Q: What does PET-OMat-S (machine-learned potential) give for Al1 Ba1 Ga6 In1 Sr1 (Imm2)?
A: The cell volume per atom is 23.7 Å^3/atom.

Q: What does HSE give for ordered Mg₀.₇₅Hg₀.₂₅Se (Cm)?
A: The cell volume per atom is 27.1 Å^3/atom.